When a sheet of Mo2ReS5Se (+2% uniaxial strain along a shortest lattice vector, other dimensions held) is calculated with PBE, the density of states within about 0.2 eV of the Fermi level is 0.421 states/eV per atom, the energy relative to the unstrained cell is 2.946 meV/atom and the uniaxial stress, positive in tension is 1.658 N/m.